- gas-phase reaction MoCl4(NCMe)2 + H2 → MoHCl3(NCMe)2 + HCl, NCMe: acetonitrile: PBE0-D3(BJ) transition-state imaginary wavenumber (magnitude) 96 cm⁻¹, length of the cleaving H-H bond at the saddle point 1.177 angstrom, internuclear distance of the partially broken Mo-Cl bond in the activated complex 2.941 angstrom, forming Cl-H bond length in the transition state 1.397 angstrom, forming Mo-H bond length in the transition state 1.717 angstrom
- gas-phase reaction SiH3(NSi2H6) + HF → SiH2F(NSi2H6) + H2, NSi2H6: disilylamido: PBE0-D3(BJ) transition-state imaginary wavenumber (magnitude) 1074 cm⁻¹, internuclear distance of the partially broken F-H bond in the activated complex 1.216 angstrom, internuclear distance of the partially broken Si-H bond in the activated complex 1.701 angstrom, forming H-H bond length in the transition state 0.962 angstrom, forming Si-F bond length in the transition state 1.989 angstrom
- gas-phase reaction V(OEt)4 + NH3 → V(NH2)(OEt)3 + EtOH: PBE0-D3(BJ) transition-state imaginary wavenumber (magnitude) 971 cm⁻¹, internuclear distance of the partially broken N-H bond in the activated complex 1.345 angstrom, internuclear distance of the partially broken V-O bond in the activated complex 2.052 angstrom, forming O-H bond length in the transition state 1.145 angstrom, forming V-N bond length in the transition state 2.055 angstrom
- gas-phase reaction POCl3 + HF → POFCl2 + HCl: PBE0-D3(BJ) transition-state imaginary wavenumber (magnitude) 468 cm⁻¹, internuclear distance of the partially broken F-H bond in the activated complex 1.072 angstrom, internuclear distance of the partially broken P-Cl bond in the activated complex 2.443 angstrom, forming Cl-H bond length in the transition state 1.606 angstrom, forming P-F bond length in the transition state 1.953 angstrom
- the gas-phase reaction Rh(acac)3 + H2 → RhH(acac)2 + Hacac, acac: acetylacetonato: PBE0-D3(BJ) transition-state imaginary wavenumber (magnitude) 358 cm⁻¹, length of the cleaving H-H bond at the saddle point 0.760 angstrom, internuclear distance of the partially broken Rh-O bond in the activated complex 2.796 angstrom, forming O-H bond length in the transition state 1.906 angstrom, forming Rh-H bond length in the transition state 2.228 angstrom
- gas-phase reaction SeH(nPr) → SeH2 + propene: PBE0-D3(BJ) transition-state imaginary wavenumber (magnitude) 1685 cm⁻¹, internuclear distance of the partially broken C-H bond in the activated complex 1.282 angstrom, internuclear distance of the partially broken Se-C bond in the activated complex 2.811 angstrom, forming Se-H bond length in the transition state 1.956 angstrom
- the gas-phase reaction Sb(NEtMe)3 → SbH(NEtMe)2 + MeN=CHMe: PBE0-D3(BJ) transition-state imaginary wavenumber (magnitude) 474 cm⁻¹, internuclear distance of the partially broken C-H bond in the activated complex 2.037 angstrom, internuclear distance of the partially broken Sb-N bond in the activated complex 2.290 angstrom, forming Sb-H bond length in the transition state 2.009 angstrom
- gas-phase reaction AsMe3 + HF → AsMe2F + CH4: PBE0-D3(BJ) transition-state imaginary wavenumber (magnitude) 846 cm⁻¹, internuclear distance of the partially broken F-H bond in the activated complex 1.332 angstrom, internuclear distance of the partially broken As-C bond in the activated complex 2.433 angstrom, forming C-H bond length in the transition state 1.245 angstrom, forming As-F bond length in the transition state 2.207 angstrom